Calculated properties

- WTe$_2$ (R3m, no. 160), isolated sheet, 1L nanosheet: DFT (LDA) computed band-gap energy 1.00 eV [lab value: WTe2 (1T', 6-layer polytype): band gap 0.06 eV (quantum spin Hall monolayer on bilayer graphene/6H-SiC, scanning tunneling spectroscopy)]